Calculated properties

## amorphous Al2O3 with 7.2 OH per nm², surface Al atom (bonded to 5 O, and to O of the adsorbate; 2.0 Å below the adsorbate-free surface's top heavy atom) beside intact adsorbed BuOH, coverage 0.90 per nm²
PBEsol ΔSCF on r²SCAN+rVV10 geometries results
remark: one small patch, and a learned potential made the glass; the surface is metastable, as it has a lower form
EB(Al 2p3/2) − EB(substrate Al 2p3/2): 0.73 eV